First-principles data

Compound	Symmetry	System	Method	Remark	Result
CaPt2GeSi	P4/nmm	-	r²SCAN	-	electronic density of states near the Fermi level (within about 0.4 eV) 0.426 states/eV per atom
eta2-CuAl	C2/m	-	HSE06	doubtful	electronic density of states near the Fermi level (within about 0.4 eV) 0.157 states/eV per atom
In₂Y₄O	P2₁/m	-	GAM	-	electronic density of states near the Fermi level (within about 0.4 eV) 0.798 states/eV per atom
PtNb₄	Fmmm	neutral Nb-on-Pt antisite (NbPt), 35-site supercell	PBEsol	-	electronic density of states near the Fermi level (within about 0.4 eV) 0.973 states/eV per atom
Sc₅Si₃	P6₃/mcm	substitutional Cd impurity at the Sc site (CdSc) (15-fold site), 1-in-20 replacement	SG4	-	electronic density of states near the Fermi level (within about 0.4 eV) 0.680 states/eV per atom
Al₂GaCa₂	C2/m	substitutional Sn impurity at the Ga site (SnGa), 1-in-6 replacement	AM05	-	electronic density of states near the Fermi level (within about 0.4 eV) 0.465 states/eV per atom
Rb5Hg19	I4/m	neutral Hg interstitial, 24-atom cell	r²SCAN	-	electronic density of states near the Fermi level (within about 0.4 eV) 0.369 states/eV per atom
Ga₂AuPt	P3̄m1	substitutional Ag impurity at the Au site (AgAu), 1-in-9 replacement	r²SCAN	-	electronic density of states near the Fermi level (within about 0.4 eV) 0.346 states/eV per atom
FeRu2Ir8	Cm	-	r²SCAN	not the ground state	electronic density of states near the Fermi level (within about 0.4 eV) 0.870 states/eV per atom; spin polarization around the Fermi energy 0.28 %; largest on-site spin moment 3.056 Bohr magnetons
CrRu2Sn	R-3m	Al substituting for Sn, 1 in 8	r²SCAN	-	electronic density of states near the Fermi level (within about 0.4 eV) 0.333 states/eV per atom; total spin moment ms of the cell 0.000 Bohr magnetons; largest on-site spin moment 2.624 Bohr magnetons
GaCuZr	Pnma	substitutional Mn impurity at the Cu site (MnCu), 1-in-8 replacement	HSE06	-	electronic density of states near the Fermi level (within about 0.4 eV) 0.442 states/eV per atom; spin polarization around the Fermi energy 5.49 %; largest on-site spin moment 4.086 Bohr magnetons
NiCu₃Te₃Se	R3m	-	PBEsol	-	electronic density of states near the Fermi level (within about 0.4 eV) 0.698 states/eV per atom; GH 11.74 GPa; Young's modulus (Voigt–Reuss–Hill average) 31.28 GPa; highest Γ-point phonon frequency of the simulation cell 236.8 cm⁻¹; mixing enthalpy with respect to P4̄3m Cu₃NiTe₄ and P4̄3m Cu₃NiSe₄ -5.880 meV atom⁻¹; Hill-averaged Poisson ratio 0.332
Zn₂CdSTe₂	C222	neutral Cd-on-Zn antisite (CdZn), 24-site supercell	PBEsol	-	electronic density of states near the Fermi level (within about 0.4 eV) 0.043 states/eV per atom
CoTi₂	I4/mcm	neutral Ti-on-Co antisite (TiCo), 24-site supercell	HSE06	-	electronic density of states near the Fermi level (within about 0.4 eV) 0.808 states/eV per atom
SrPtCuGa2	Cmme	-	r²SCAN	-	electronic density of states near the Fermi level (within about 0.4 eV) 0.436 states/eV per atom
La4Pd3Ag	Pmm2	Co substituting for Pd (site 1 of 3), 1 in 12	HSE06	-	electronic density of states near the Fermi level (within about 0.4 eV) 0.678 states/eV per atom